compound	space group	case	functional	result	experiment
Ba2Ge	Pnma	(011) surface	r2SCAN meta-GGA	surface energy σ 0.49 J/m²	-
GaCdAsS	R3m	-	HSE06 hybrid DFT	calculated direct gap E_g^dir 1.35 eV; D_calc 4.99 g/cm3; E_compound − E_competing phases 13 meV per atom	-
Be4MgSe5	P21	(10-3) surface plane	r²SCAN+rVV10	surface energy σ 0.60 J/m²	-
orthorhombic perovskite ScLaO3	-	(100) surface plane	r2SCAN meta-GGA	E_vac − E_VBM 5.81 eV	-
Ta3ScO6	R-3	(3-1-21) surface plane	r2SCAN meta-GGA	work function φ 4.40 eV	-
Pd2Ba3S	P63/mmc	(10-10) surface plane	r2SCAN meta-GGA	E_vac − E_VBM 2.53 eV	-
Cu2Rb2SeS	P-6m2	-	r²SCAN+rVV10 with independent particles and HSE06's gap, where absorption reaches 1 per μm	E(α = 1 μm⁻¹) 1.25 eV	-
PdBaF4	P42/mmc	-	r²SCAN+rVV10	D_calc 4.46 g/cm3; E_compound − E_competing phases 64 meV per atom; cohesive energy 4.45 eV/atom	PdBaF4 (KBrF4 type, I4/mcm): density 5.16 g/cm³ (X-ray)
TiAl2O5	C2/c	-	r2SCAN meta-GGA	bulk modulus 229 GPa	-
BaTl4Te3	I4/mcm	-	r²SCAN+rVV10	formation enthalpy -0.77 eV/atom	-
KNbO2	P63/mmc	-	r²SCANh	magnetization M 0.00 μB/atom	-
RuS2	Pbca	(001) surface plane	r2SCAN meta-GGA	surface energy σ 1.15 J/m²	-